Simulation summary

With r2SCAN meta-GGA, we obtain for Lu$_3$AlO$_6$ [R3, no. 146] a ΔH$_f$ of -3.62 eV per atom.